AlCs$_{2}$LuO$_{4}$ (P2$_{1}$, No. 4) was studied in r²SCAN, where its net spin moment equals 0.00 μ_B/atom. BaSrMn2O6 (Fm-3m) was studied in r2SCAN+U, where its net spin moment equals 0.00 μ_B/atom. Within r2SCAN+rVV10, half-Heusler PdSnTi (F-43m, No. 216) is found to have a net spin moment of 0.00 μ_B/atom. lithium perrhenate (LiReO$_{4}$) (Cmcm, No. 63) was studied in r2SCAN+rVV10, where its net spin moment equals 0.00 μ_B/atom.